First-principles data

With vdW-DF-cx, we obtain for a neutral C monovacancy (VC) in Nb₂CAs MAX phase (32-atom supercell, referenced to the pure elements) (remark: doubtful: it includes the strain energy of another functional's geometry) an E_f of 2.19 eV. Calculations on ZrCdY₂O₆ (space group P2₁/c) with HSE06@PBE yield a theoretical E_g (direct) of 3.450 eV. Experimentally, SnS2 (P-3m1) has a smallest direct gap of 2.88 eV (CdI2 type, single crystal, forbidden direct transitions, optical absorption). Calculations on 2H-SnS2 (space group P-3m1) with HSEsol yield a theoretical E_g (direct) of 2.490 eV. With vdW-DF2, we obtain for the GaNi₂As (0 1 0) surface (space group Pmn2₁) (t_film = 10.9 Å) (remark: doubtful) a density of states at the Fermi level of 0.411 states/eV per atom.